{"formula": "Hf3ZrMn2GaSb2", "sg": "Amm2", "xc": "PBEsol", "remark": "not the ground state; doubtful: the cell and its end members may not have kept one structure", "mixing enthalpy with respect to P-62m Hf3Zr3GaSb2 and P-62m Hf3Mn3GaSb2 [meV atom⁻¹]": 60.16}